Calculated properties

Q: What does r2SCAN+rVV10 give for amorphous AlMgBSiOx (Al:Mg:B:Si = 61:17:14:8) (remark: a learned potential made the glass)?
A: The ⟨Z*⟩ of Al is 2.71 e, the ⟨Z*⟩ of B is 2.13 e, the ⟨Z*⟩ of Mg is 2.07 e, the ⟨Z*⟩ of O is -1.76 e and the ⟨Z*⟩ of Si is 3.06 e.